Calculations on MgV4S8 (space group F-43m) with HISS yield a magnetization M of 0.46 μB/atom.

Calculations on the (0001) surface of CoCu (space group R-3m) (16.4 Å film) with r2SCAN yield a magnetization M of 0.89 μB/atom.

Calculations on BaAgNiF6 (space group C2) with r2SCAN yield a magnetization M of 0.11 μB/atom.

Calculations on Cr<sub>4</sub>AgZnSe<sub>8</sub> (chromium silver zinc selenide) (space group F-43m) with r2SCAN yield a magnetization M of 0.81 μB/atom.

Calculations on the (10-10) surface of Sc2FeCo3 (space group P63/mmc) (12.6 Å film) with PBEsol yield a magnetization M of 0.73 μB/atom.

With LDA (VWN), we obtain for TaCrP (tantalum chromium phosphide) (space group P-62m) a magnetization M of 0.00 μB/atom.

With r2SCAN, we obtain for a (100) film of EuTiO3Cl (about 9 Å thick) a magnetization M of 1.00 μB/atom.

With r2SCAN, we obtain for intermetallic TaNb<sub>3</sub>Mn<sub>2</sub>Ru<sub>6</sub> (space group I4mm) a magnetization M of 0.77 μB/atom.

Calculations on the (100) surface plane of ScCo<sub>4</sub>Sb<sub>2</sub> (scandium cobalt antimonide) (space group P4<sub>2</sub>/mnm) (3.6 Å thick) with LDA yield a magnetization M of 0.89 μB/atom.

With PBEsol, we obtain for a (010) surface slab of intermetallic V<sub>3</sub>WRu<sub>2</sub> (thickness ≈ 13 Å, indexed as {110} in the underlying cubic cell, Fe substituted for the outermost Ru) a magnetization M of 0.02 μB/atom.

Calculations on the (001) surface plane of PuB<sub>12</sub> (plutonium boride) (space group Fm-3m) (3.7 Å thick) with HSE06 yield a magnetization M of 0.35 μB/atom.

Calculations on the (010) surface plane of Pt<sub>6</sub>Ni<sub>5</sub>Si (platinum nickel silicide) (space group Cmmm) (5.8 Å thick) with PBEsol yield a magnetization M of 0.33 μB/atom.

With r2SCAN, we obtain for the (11-20) surface of CoPdNi2 (space group R3m) (6.4 Å film) a magnetization M of 0.95 μB/atom.

Calculations on UNCl(100) (space group P4/nmm) (7.6 Å thick) with r2SCAN yield a magnetization M of 0.67 μB/atom.

Calculations on a (111) surface slab of Mn<sub>3</sub>Sb (manganese antimonide) (thickness ≈ 9 Å, Ni substituted for the outermost Mn) with LDA yield a magnetization M of 0.92 μB/atom.

With PBEsol, we obtain for the (110) surface of MnPd3Ga2 (space group P4/mmm) (4.4 Å film) a magnetization M of 0.73 μB/atom.

Calculations on the (11-20) surface plane of RbMnVCl<sub>6</sub> (rubidium manganese vanadium chloride) (space group P312) (9.5 Å thick) with r2SCAN yield a magnetization M of 0.78 μB/atom.

Calculations on a (0001) film of Pd3Ni (about 9 Å thick) with SOGGA yield a magnetization M of 0.45 μB/atom.

With LDA, we obtain for the (100) surface plane of ScFeC<sub>2</sub> (scandium iron carbide) (space group P4/nmm) (9.9 Å thick) a magnetization M of 0.35 μB/atom.

With HSEsol, we obtain for Ho<sub>2</sub>O<sub>3</sub> (holmium oxide) (space group P-3m1) (remark: not the ground state) a magnetization M of 1.60 μB/atom.

With PBEsol, we obtain for intermetallic MoFeRhNi(100) (space group I-4m2) (5.5 Å thick) a magnetization M of 0.65 μB/atom.

Calculations on the (100) surface plane of La<sub>3</sub>Mn<sub>2</sub>N<sub>5</sub> (lanthanum manganese nitride) (space group Immm) (5.4 Å thick) with PBEsol (remark: not the ground state) yield a magnetization M of 0.37 μB/atom.

With LDA, we obtain for Mn3Ir (space group Pm-3m) (remark: doubtful) a magnetization M of 0.00 μB/atom.

With PBEsol, we obtain for the (010) surface plane of CoCrP<sub>2</sub> (cobalt chromium phosphide) (space group P2<sub>1</sub>/m) (9.2 Å thick) a magnetization M of 0.15 μB/atom.